Computed values

## orthorhombic silicon(IV) sulfide (Ibam), +3.6% uniaxial strain along [100], other dimensions held
HSEsol results
calculated Eg (direct): 4.115 eV

## TaWMo2 (Fm-3m)
DFT (PBE) results
lowest Γ-point phonon frequency excluding acoustic modes (imaginary reported as negative): 160.6 1/cm